0°-aligned BN bilayer undergoing interlayer slip from Ab-Bc to Ab-Ca stacking, stacking written from the bottom layer up, anion sites capitalized by r2SCAN+rVV10 (remark: this method missed its lab check) → width of a shear domain wall (Frenkel-Kontorova model) 6.83 nm
wurtzite AlN alloyed with Dy at 16.7% of the cation sites, zero stress, single Al40Dy8N48 SQS, monodomain state by r2SCAN+rVV10 (remark: not checked against measurements) → elastic constant C11 318 GPa, elastic constant C12 139 GPa, elastic constant C13 118 GPa, elastic constant C33 297 GPa, elastic constant C44 95 GPa
N-vacancy defect near the interface between Al2O3 and GaN(0001), d = 1.5 Å from interface 1 into GaN, (0001) Ga-face of GaN abutting Al2O3, NN: 4 Ga by HISS (remark: one site in one model; one charge is only metastable; the defect moves or rebonds away from this site; includes a wider rearrangement of the stack; the same calculation in HSE06 missed its lab check) → transition level above valence band of GaN (+1/0) 4.55 eV
freestanding (011)-oriented ZrO2 thin film 8 cation layers thick, cut from the ferroelectric orthorhombic Pca2_1 phase, polar c axis, coverage of 1 H2O per 38 Å² on each face by r2SCAN on r2SCAN+rVV10 geometries (remark: not checked against measurements; includes the effect of the field from its faces' net charge; it may have no barrier to the lower form; only metastable) → excess energy per surface area (mean of both faces, relative to the crystal and free H2O at 0 K) 0.917 J/m², energy relative to the bulk monoclinic (P21/c) phase and free H2O at 0 K 320.7 meV per cation
clean ruthenium (0001) surface, reaction C6H13S* → C6H13* + S* at a full inhibitor layer of hexanethiol (bound by HexSH → C6H13S* + ½ H2; 5.7 per nm²), in-plane cell area 1.57 nm² by transition-state theory on r2SCAN+rVV10 (remark: this method missed its lab check on layers' densities and losses; the products may lie far above their lowest places) → log10 of the reverse rate constant in s⁻¹ (250 °C) 10.2
the gas-phase dissociative electron attachment e⁻ + ReCl4 → ReCl3⁻ + Cl by ωB97M-V//ωB97X-D3(BJ) (remark: not checked against measurements; a ground state's spin is unsure) → thermochemical threshold energy at 0 K 0.69 eV
the reaction CH2C(CH2)NH2* → CH2C(CH2)NH* + H* on Al-terminated θ-CuAl2(001) by optB88-vdW//rev-vdW-DF2 (remark: not checked against measurements; the surface itself rearranges) → reaction energy (each species adsorbed separately) -0.73 eV
the gas-phase dissociative electron attachment e⁻ + MnH(CO)4 → Mn(CO)4⁻ + H by PBE0-D3(BJ)//ωB97X-D3(BJ) (remark: not checked against measurements; the double hybrid and the other functionals disagree) → thermochemical threshold energy at 0 K 0.41 eV
sinoite (Si2N2O), interstitial hydrogen (H_i), most stable geometry for each charge state by DD-r2SCAN (remark: not checked against measurements) → lowest principal value of the elastic dipole (positive if it expands the crystal) (charge -1, Fermi level at the valence band top) 0.1 eV, middle principal value of the elastic dipole (positive if it expands the crystal) (charge -1, Fermi level at the valence band top) 4.3 eV, highest principal value of the elastic dipole (positive if it expands the crystal) (charge -1, Fermi level at the valence band top) 11.9 eV
SiBrI → SiBr + I (gas phase) by PBE0-D3(BJ)//ωB97X-D3(BJ) (remark: not checked against measurements) → bond dissociation energy at 0 K 2.94 eV
transition state of the gas-phase ligand exchange Si(CH3)3(N(CH3)2) + AlH3 → SiH(CH3)3 + AlH2(N(CH3)2), singlet-state reaction by ωB97X-D3(BJ) → Si-N distance (breaking bond) 2.22 Å, Si-N Mayer bond order (breaking bond) 0.42, Al-H distance (breaking bond) 1.73 Å, Al-H Mayer bond order (breaking bond) 0.41, Si-H distance (forming bond) 1.65 Å, Si-H Mayer bond order (forming bond) 0.52
breakdown of Co(CO)2 already adsorbed on Al/Co-terminated CoAl(110) into Co(CO)* and CO* by harmonic transition-state theory on rev-vdW-DF2 (remark: this method missed its lab check on barriers) → log10 of the forward rate constant in s⁻¹ (200 °C) 7.1, log10 of the forward rate constant in s⁻¹ (300 °C) 8.1, log10 of the forward rate constant in s⁻¹ (400 °C) 8.9, log10 of the backward rate constant in s⁻¹ (300 °C, per site at unit coverages) 8.3
gallium nitride GaN, arsenic dopant on a gallium site (As_Ga), defects of charge +2, no scattering by free electrons or holes, mean over crystal directions by HSE06 (partly with r2SCAN force constants) + T-matrix and Boltzmann transport (remark: the same calculation in r2SCAN missed its lab check on dopants that give free carriers; the defect's scattering is probably a little low) → threshold defect concentration (lowering the lattice thermal conductivity at 300 K by 10%) 2.4e+19 cm⁻³, threshold defect concentration (lowering the lattice thermal conductivity at 300 K by 50%) 5.9e+20 cm⁻³
gaseous ICN, name: cyanogen iodide by PBE0-D3(BJ)//ωB97X-D3(BJ) → vertical ionization energy 10.71 eV, adiabatic ionization energy 10.66 eV
InMe3 adsorbed on α-cristobalite SiO2(101) with 4.9 single silanols per nm², intact molecule, surface coverage 0.61 nm^-2 by r2SCAN+rVV10 → net Bader charge on the adsorbate 0.01 e, vacuum level shift on adsorption -0.07 eV
an O dangling bond (backed by one Al) near the interface of amorphous Al2O3 on monolayer WSe2, 1.2 Å into the amorphous Al2O3 from interface 2 by r2SCAN+rVV10 (remark: one site in one model; shallow levels aren't counted; the defect moves or rebonds away from this site) → stable charge across the gap of monolayer WSe2 -1 e
adsorbate-free Al(111), surface Al atom (bonded to 9 Al, and to Ru of the adsorbate; 0.2 Å above the adsorbate-free surface's top heavy atom; one of 3 alike) beside the adsorbed product of the step Ru(dmbd)(CO)3 → Ru(dmbd)(CO)2* + CO* (dmbd = 2,3-dimethylbutadiene), areal coverage of 0.91 per square nanometer by r2SCAN on r2SCAN+rVV10 geometries (remark: the product may have lower forms) → Bader charge of Al (ground state) 0.31 e, Bader charge of Al (with the core hole, counting its charge) -1.05 e
F loss from Ta(NH)F3* to give Ta(NH)F2* and F* on the N-terminated (10-11) facet of epsilon-TaN by optB88-vdW//rev-vdW-DF2 (remark: this method puts whole depositions too far uphill) → reaction energy (each species adsorbed separately) -0.52 eV
aqueous-phase scission of the aluminum–oxygen bond in Al(OH)2(H2O)-OAl(OH)2(H2O) (a molecular model for Al2O3) by HBr, 3 additional explicit water molecules, 1 M preassociated etchant, direct pathway without adduct formation by r2SCAN-D4/SMD//B3LYP-D4 (remark: this method missed its lab check; the metal has fewer neighbors than in many solids, so may react far more easily than its film; the metal may hold too few waters; ωB97M-V's barriers on metals are below measured ones; forms with a further bridge, which can be much lower, were left out) → Gibbs energy barrier at 25 °C (largest rise from the reactants or any minimum reached first) 52.5 kJ/mol, log10 of the Eyring rate per bond in s⁻¹ (25 °C, 1 mol/L of preassociated etchant) 3.6
amorphous gallium zinc oxide with an atomic Ga:Zn ratio of 1:5, Zn atom (bonded to 4 O; 2.83 Å from the defect) at an O vacancy (charge 0; the missing O was bonded to 1 Ga and 2 Zn; nearest metals Ga at 1.6 Å, Zn at 1.7 Å, Zn at 2.4 Å, Zn at 2.8 Å and Zn at 2.8 Å) by r²SCAN (remark: such values missed their lab check; a learned potential made the glass) → quadrupole coupling C_Q of ⁶⁷Zn 17.2 MHz, field-gradient asymmetry η 0.26
adsorbate-free Cu(111), intact adsorbed SbCl3, areal coverage of 1.14 per square nanometer by r2SCAN on r2SCAN+rVV10 geometries (remark: at best metastable, as a reacted form is lower) → work function with the adsorbate 5.25 eV
amorphous indium zinc oxide with an atomic In:Zn ratio of 1:1, O atom (neighbours In at 2.13 Å (which has 5 O), In at 2.14 Å (6 O), In at 2.18 Å (4 O), Zn at 2.23 Å (4 O); 2.82 Å from the defect) at an O vacancy (charge +1; the missing O was bonded to 3 In and 1 Zn; nearest metals In at 2.1 Å, In at 2.5 Å, Zn at 2.6 Å, In at 2.9 Å and Zn at 3.4 Å) by HSE06 on r2SCAN geometries (remark: a learned potential made the glass; it may ionize in a larger cell; this form is never the stable one in HSE06) → net s spin on the atom (in its PAW sphere) 0.008 electrons, net p spin on the atom (in its PAW sphere) 0.054 electrons
hydroxylated MgO(111) (13.1 bridging OH/nm²), surface O atom (bonded to 6 Mg; 2.3 Å below the surface's top heavy atom; one of 12 alike) by r2SCAN+rVV10 → bond length O-Mg 2.10 Å
OSG network (SiCOH) of composition Si32C16O48H32 whose bridging units are 25% CH2, reaction Si-O + H2O → Si-OH + H-O of one molecule with one Si-O bond, site selected for a low-energy activated complex, Si–O distance 1.63 Å, first shell of 3 O and 1 C for the attacked Si and 2 Si for the leaving O, Si–O–Si = 138° by PBE0-D3(BJ) on r2SCAN+rVV10 geometries (remark: the glass is a bond-switching model; the highest of 2 saddles) → calculated gap of the cell at Γ (at the transition state) 7.11 eV